With r2SCAN, from the Fermi surface, we obtain for CsHfZr3As2Te4 (Pm) a mean plasma frequency of 2.91 eV. Calculations on D03 Ta3W with Eliashberg theory (on r2SCAN's linear response, with PBEsol's spin-orbit correction) yield a coherence length without defects in r2SCAN, with any correction for spin-orbit coupling of 185 nm, a product of λ and the phonons' mean square energy in r2SCAN, with any correction for spin-orbit coupling of 158 meV² and a logarithmic mean energy of the phonons that couple in r2SCAN, with any correction for spin-orbit coupling of 13.9 meV. Calculations on TaRu7 (P-6m2) with DFT-r2SCAN yield an energy of formation of -0.10 eV/atom. Calculations on AlVO4 (Cmcm) with G0W0@r2SCAN yield a calculated excess of the least direct gap over the band gap by G0W0, before the exciton of 0.00 eV. With DFT-r2SCAN, we obtain for MnAg3 (Imma) a net moment of 0.00 μB/atom. With full matrix elements in PBEsol, on HSE06's bands, we obtain for GeSiC2 (Pmc2_1) (carriers: holes) a hole mobility from full matrix elements of 300 cm²/(V s). With DFT-HSE06, we obtain for BaMg2Ga2N4 (Cm) an electronic permittivity of 5.47, a lowest optical vibration at Γ of 88 cm⁻¹ and a highest vibration at Γ, with the longitudinal shift of 714 cm⁻¹. Calculations on ZnSc8Hf4Zr2N15(001) surface (I4/m) with DFT-r2SCAN yield a surface energy of 1.47 J/m2. With isotropic Eliashberg theory in r2SCAN, we obtain for LiAl3 (R-3m) (spin-orbit: if heavy) a superconducting temperature by isotropic Eliashberg theory in r2SCAN, with any correction for spin-orbit coupling of 1.8 K. With DFT-r2SCAN, we obtain for SrCaO2 (P4/mmm) an energy of formation of -3.04 eV/atom. Calculations on CoFe2S4 (Imma) with DFT-r2SCAN yield a bulk modulus of 86 GPa. With DFT-PBEsol, we obtain for Ba2PtIrO6 (P-3m1) a volume of 14.9 Å³/atom. Calculations on SrHg3Ti4O12 (Im-3) with DFT-r2SCAN yield an energy of formation of -2.44 eV/atom. Calculations on MoAl2As2S2 (R3m) with DFT-r2SCAN yield a net moment of 0.00 μB/atom. With DFT-r2SCAN, we obtain for RbK3Mg2Sb2 (P4mm) an energy of formation of -0.52 eV/atom. With r2SCAN, for the best-conducting or the mean polarisation, we obtain for TiW2Os (F-43m) (remark: above a zero of ε1 at 0.49 eV that is too damped to count) an energy of the lowest plasmon for the best-conducting or the mean polarisation of 16.20 eV. With HSE06, with r2SCAN's spin-orbit correction, we obtain for CdZnGe2AsP3 (P1) (wavelength: 670, thickness: 2000, diameter: 20, bias: 3, gap: HSE06, bands: semilocal) a calculated band gap in the photodiode of 1.58 eV. Calculations on TiTa2S6 (P-31m) with r2SCAN+rVV10 yield a shear modulus of 34 GPa and a Young's modulus of 83 GPa. With r2SCAN, for the best-conducting or the mean polarisation, we obtain for Ta3S4 (P6_3/m) (remark: above a zero of ε1 at 0.92 eV that is too damped to count) an energy of the lowest plasmon for the best-conducting or the mean polarisation of 22.08 eV. With r2SCAN+rVV10, we obtain for GaAl4P5 (Cmc2_1) a shear modulus of 51 GPa and a Young's modulus of 128 GPa. With DFT-r2SCAN, we obtain for Al5Nb3O12 (P-3c1) a shear modulus of 134 GPa and a Young's modulus of 328 GPa. With DFT-r2SCAN, we obtain for Au3Sn2Ge3As6 (I-43m) an energy of formation of -0.06 eV/atom. Calculations on Zr5Zn4(102) surface (I4/mmm) with DFT-r2SCAN yield a surface energy of 1.96 J/m2. With r2SCAN+rVV10, we obtain for Bi5Sb3S12 (R3) a density of 5.17 g/cm³, an energy above competing phases of 111 meV/atom and a cohesive energy of 3.19 eV/atom.